Computed values

Formula & System & Functional & Remark & Result \\
\hline
Al–Cr pair (neutral atoms, isolated) & lowest-lying state found, measured from the free-atom dissociation limit & scalar-relativistic LDA & not checked against measurements & V(r = 0.15 Å) 10717.0 eV; V(r = 0.2 Å) 6114.8 eV; V(r = 0.25 Å) 3867.3 eV; V(r = 0.3 Å) 2629.7 eV; V(r = 0.35 Å) 1785.1 eV; V(r = 0.4 Å) 1239.9 eV \\
F–Al pair (neutral atoms, isolated) & lowest-lying state found, measured from the free-atom dissociation limit & scalar-relativistic Hartree-Fock & not checked against measurements & V(r = 0.8 Å) 79.01 eV; V(r = 0.9 Å) 43.33 eV; V(r = 1 Å) 21.88 eV; V(r = 1.1 Å) 9.379 eV; V(r = 1.2 Å) 2.230 eV; V(r = 1.3 Å) -1.741 eV \\